Simulation summary

crystal & space group & case & method & remark & result & experimental value \\
\hline
CuGa2AsSe2 & I-4m2 & - & DFT-LDA & - & lowest optical phonon frequency at Γ (imaginary shown as negative) 59.36 cm^-1 & - \\
hexagonal NbTiB$_{4}$ & P6/mmm & keeping the ZrTiB$_{4}$ lattice & GGA-PBEsol & - & near-Fermi-level density of states (DOS, window half-width ≈ 0.2 eV) 0.271 states/eV per atom; Drude plasma energy ħω_p averaged over directions 6.458 eV; free-carrier plasma energy in the ab plane 6.517 eV; c-axis unscreened plasma energy 6.340 eV; ρ$_{0λ}$ averaged over transport directions 9.048 10⁻¹⁶ Ω m²; ρλ figure of merit for basal-plane transport 8.877 10⁻¹⁶ Ω m² & - \\
Pt & - & - & SCAN+rVV10 & - & near-Fermi-level density of states (DOS, window half-width ≈ 0.2 eV) 1.616 states/eV per atom; average electron speed at the Fermi level 4.713 10⁵ m/s; Drude plasma energy ħω_p averaged over directions 9.342 eV; ρ$_{0λ}$ averaged over transport directions 3.447 10⁻¹⁶ Ω m² & plasma energy 5.15 eV (fcc, optical) \\
orthorhombic GaAl$_{2}$BAs$_{4}$ & Amm2 & - & GFN1-xTB (tight binding) & - & polycrystalline shear modulus in the Voigt-Reuss-Hill approximation 32.74 GPa; isotropic Young's modulus in the Voigt–Reuss–Hill (VRH) scheme 85.87 GPa; Poisson's ratio (Voigt–Reuss–Hill average) 0.311; empirical Vickers hardness estimate 4.943 GPa; longitudinal acoustic velocity (polycrystalline average) 5.149 km/s; v$_{t}$ (polycrystal) 2.694 km/s & - \\
trigonal MoW$_{2}$Ru$_{9}$ & P-3m1 & - & GGA-PBEsol & - & compression modulus 336 GPa & - \\
trigonal BaPbBO$_{3}$Br & P3 & under biaxial strain of -1.2% in the (0001) plane & r²SCAN & - & lowest optical phonon frequency at Γ (imaginary shown as negative) 43.97 cm^-1; orientationally averaged electronic relative permittivity ε$_{r}$,∞ 3.147; directionally averaged long-wavelength refractive index 1.774; birefringence Δn (n$_{e}$ − n$_{o}$) -0.015 & - \\
tetragonal CuAg$_{2}$SnSe$_{4}$ & I-4 & - & PET-OMat-S (machine-learned potential) & without LO-TO splitting & ω$_{max}$(Γ) 205 cm^-1 & - \\
orthorhombic HZnOF & Pnma & - & GGA-PBEsol & without LO-TO splitting & ω$_{max}$(Γ) 3420 cm^-1 & - \\
CsRbZnTe & F-43m & - & r²SCAN & - & V/N 43 Å³/atom & - \\
Ti2W & I4/mmm & - & GGA-PBEsol & - & lowest optical phonon frequency at Γ (imaginary shown as negative) 171.8 cm^-1 & - \\
monoclinic AlB$_{5}$Sb$_{5}$As & Pm & - & DFT-LDA & - & V/N 18 Å³/atom & - \\
CuAlTe2 & R3m & - & HSE & doubtful & theoretical E$_{gap}$ 0.3 eV & CuAlTe2 (I-42d): band gap 2.06 eV (approximate) \\
rhombohedral Al$_{5}$P$_{2}$As$_{2}$Sb & R3m & - & GGA-PBEsol & - & E$_{form}$ -0.4 eV per atom & - \\
rhombohedral PbSc$_{2}$RuO$_{6}$ & R3 & - & PBEsol+DMFT & - & long-time d-shell moment in the paramagnet (maximum over sites) 1.715 μB; largest instantaneous d-electron local moment 2.066 μB & - \\
rhombohedral SnSb & R3m & keeping the BiSb lattice & GGA-PBEsol & - & theoretical E$_{gap}$ 0.0 eV & unstrained SnSb (phase not stated): band gap 0 eV (a metal, no gap) \\
orthorhombic CaMgRh$_{2}$C$_{2}$ & Fmmm & - & SevenNet-l3i5 (machine-learned potential) & without LO-TO splitting & ω$_{max}$(Γ) 906 cm^-1 & - \\